Calculated properties

PET-OMat-S (machine-learned potential) predicts that Mg3Cd3S4Se2 [P4mm] (remark: without LO-TO splitting) has a maximum zone-center phonon frequency (no LO-TO splitting) of 300 cm^-1.
PET-OMat-S (machine-learned potential) gives Ga7PAs5Sb [R3m, rhombohedral] (remark: without LO-TO splitting) a maximum zone-center phonon frequency (no LO-TO splitting) of 335 cm^-1.
PBEsol gives sodium yttrium bismuth oxide (NaYBi2O6) [R3, rhombohedral] (remark: without LO-TO splitting) a maximum zone-center phonon frequency (no LO-TO splitting) of 521 cm^-1.
PBEsol predicts that rubidium indium oxide (RbInO2) [R-3m, rhombohedral] (remark: without LO-TO splitting) has a maximum zone-center phonon frequency (no LO-TO splitting) of 464 cm^-1.